compound, symmetry, system, theory, remark, result
cubic yttrium(III) oxide, No. 206, "complex of substitutional Ca on the Y site and substitutional N on the O site (Ca(Y)–N(O)), charge +1, C1 symmetry, local vibrational mode: the only one, mainly a stretch of O-N", DFT (r2SCAN), "its lab check passed, but had no case like this", isotope shift of the harmonic wavenumber (¹⁵N in place of ¹⁴N at the defect's N) -18.0 cm-1; isotope shift of the harmonic wavenumber (¹⁸O in place of ¹⁶O at an O 1.40 Å from the defect's N) -24.3 cm-1
2H-tungsten disulphide, -, "complex of a W vacancy defect and an interstitial H atom (v(W)–H(i)), 2H polytype, at the measured lattice, charge 0, Cs symmetry, local vibrational mode: the highest of 3, mainly a stretch of S-H", DFT (r2SCAN), -, isotope shift of the harmonic wavenumber (D in place of the defect's H) -726.8 cm-1; harmonic H/D wavenumber ratio (D in place of the defect's H) 1.393; isotope shift of the harmonic wavenumber (³⁴S in place of ³²S at an S 1.35 Å from the defect's H) -2.2 cm-1
Cu2O, Pn-3m, "N on O's site next to a vacancy of O, charge -1, Cs but nearly C3v symmetry, local vibrational mode: the highest of 3", DFT (r2SCAN), "its lab check passed, but had no case like this; the structure may be metastable in r2SCAN", isotope shift of the harmonic wavenumber (¹⁵N in place of ¹⁴N at the defect's N) -19.2 cm-1
HfZrO4, Pc, "C on O's site next to C on O's site, polar orthorhombic phase, Hf and Zr in alternate (001) planes, charge +4, at a 4-fold site of O, C1 symmetry, local vibrational mode: the 3rd highest of 4", DFT (r2SCAN), "its lab check passed, but had no case like this; the structure may be metastable in r2SCAN", isotope shift of the harmonic wavenumber (¹³C in place of ¹²C at both of the defect's C) -13.3 cm-1